{"formula": "AlAs", "sg": "F-43m", "case": "recoiling As atom, bonded to 4 Al, 144-atom cell at 0 K, kicked along [0.17 -1 0.01], 48° from pointing at a bonded neighbour, on a line that passes 1.6 Å from the Al atom 4.4 Å ahead, one trajectory after a recoil of 17.2 eV", "xc": "HSE06 on r2SCAN geometries", "remark": "not checked against measurements", "stored energy of the relaxed damage [eV]": 7.73}
{"formula": "HfO2", "case": "recoiling Hf atom, monoclinic baddeleyite structure, axes a < b < c, β = 99°, bonded to 7 O, 192-atom cell at 0 K, kicked along [0.39 -0.19 -1], 57° from pointing at a bonded neighbour, on a line that passes 1.2 Å from the O atom 3.5 Å ahead, one trajectory after a recoil of 42.8 eV", "xc": "HSE06 on r2SCAN geometries", "remark": "not checked against measurements", "stored energy of the relaxed damage [eV]": 2.88}